Formula, Space group, Case, Method, Remark, Result
tetragonal Sc3ZrSn2 intermetallic, "P-4m2, tetragonal", "neutral Zr-site vacancy (VZr), 24-atom supercell, referenced to the pure elements", HSE06, doubtful: it includes the strain energy of another functional's geometry, defect formation energy 1.45 eV
Ca3Zn2Ge4, C2/m, "(110) surface, 11.7 Å film", PBEsol, -, surface energy 0.83 J/m2
hexagonal Zr4GeC2As, "P-6m2, hexagonal", -, LDA, -, density of states within about 0.2 eV of the Fermi level 0.373 states/eV per atom
Au2Sn3, R-3c, "(10-11) surface, 11.7 Å film", PET-MAD-S 1.6 (machine-learned potential), -, surface energy 0.52 J/m2
monoclinic SnPO3F (tin(II) monofluorophosphate), "P2_1/c, monoclinic", "2D sheet, thickness of 2 layers", LDA, -, calculated band gap 3.50 eV
triclinic Al5Ga3Ge4O20, "P1, triclinic", -, PBEsol, -, hole mass (harmonic mean over directions) 2.844 m_e; median energy of the optical transitions 10.67 eV; energy of mixing from Ga2GeO5 and Al2GeO5 in the Pnnm structure 2.409 meV/atom
monoclinic ordered Sn0.125Ge0.875Se, "Pm, monoclinic", "neutral Se-site vacancy (VSe) (site 8 of 8), 32 atoms/cell", rVV10, -, mean outward shift of the defect site's first shell of neighbours -0.391 Å; largest shift of a host atom 0.443 Å
MgMnC2O6, R-3, "Cu substituting for Mn, 1 in 4", WC, "doubtful: the moment doesn't fit the electron count, so bands are partly filled on this k-mesh", net spin moment of the cell 14.67 μB; largest spin moment on one atom 4.117 μB
TaRuB, Pmma, "neutral B vacancy (9-fold site), 36-atom cell, from the pure elements", r2SCAN, -, defect formation energy 1.63 eV
Mn2Co3NiAu2N, Fmm2, -, PBEsol+DMFT, -, largest lasting moment of a d shell in the paramagnet 3.365 μB; largest instantaneous moment of a d shell 3.571 μB
tetragonal ordered Hg0.5Zn0.5Se (110) surface, "I-42d, tetragonal", 6.3 Å thick, HSE06, -, mean distance to the nearest neighbour 2.461 Å; distance between the film's outermost nuclei 4.712 Å; shortest distance between two atoms 2.402 Å
tetragonal CoAu2Zn5 intermetallic, "I4/mmm, tetragonal", "(100) surface, 3.9 Å thick", r2SCAN, -, mean distance to the nearest neighbour 2.511 Å; distance between the film's outermost nuclei 2.630 Å; shortest distance between two atoms 2.374 Å
hexagonal indium gallium oxide (InGaO3), "P6_1, hexagonal", -, r2SCAN, -, median energy of the optical transitions 9.078 eV
orthorhombic AuAl intermetallic, "Cmcm, orthorhombic", "In at the Al position (InAl), sublattice concentration 1/12", rev-vdW-DF2, doubtful, density of states within about 0.4 eV of the Fermi level 0.264 states/eV per atom
trigonal Hf5S3Se5Te2, "P3m1, trigonal", "neutral S-on-Se antisite (SSe) (site 5 of 5), 45-atom supercell, referenced to the pure elements", HSE06+D3(BJ), doubtful: it includes the strain energy of another functional's geometry, defect formation energy -0.44 eV
trigonal InGeGaTe3 (11-20) surface, "P3m1, trigonal", 4.2 Å thick, WC, -, ionization energy 4.95 eV
InSO3H, P-1, -, PBEsol, -, mean electron mass 0.74 m_e
monoclinic scandium indium gallium nitride (Sc2In3GaN6), "Pm, monoclinic", "neutral Sc-site vacancy (VSc) (site 1 of 2), 24-atom supercell, referenced to the pure elements", PET-OMat-S (machine-learned potential), -, defect formation energy 8.56 eV
monoclinic CuAu3Ag6 intermetallic, "C2, monoclinic", -, PBEsol, -, energy of mixing from Au2Ag3 and Cu2Ag3 in the Immm structure 2.925 meV/atom
tetragonal WCr8 intermetallic, "I4/mmm, tetragonal", "(110) surface, 6.1 Å thick", r²SCAN+rVV10, -, density of states within about 0.2 eV of the Fermi level 1.066 states/eV per atom
NaCdVO4, Cmcm, "Cl substituting for O (2-fold site), 1 in 16", B3LYP, -, calculated widest gap near the Fermi level 2.932 eV; calculated gap between filled and empty levels 2.932 eV; net spin moment of the cell 1 μB; largest spin moment on one atom 0.897 μB
tetragonal barium molybdate, -, "Cd at the Mo position (CdMo), sublattice concentration 1/4", optB88-vdW+U, -, net spin moment of the cell 4 μB; largest spin moment on one atom 0.707 μB
rhombohedral Sc2PBi (11-20) surface, "R-3m, rhombohedral", 5.7 Å thick, r²SCAN+SOC, -, density of states within about 0.2 eV of the Fermi level 0.725 states/eV per atom
tetragonal iridium silicide (Ir3Si), "I4/mcm, tetragonal", "(101) surface, 10.9 Å thick", rVV10, -, work function 5.25 eV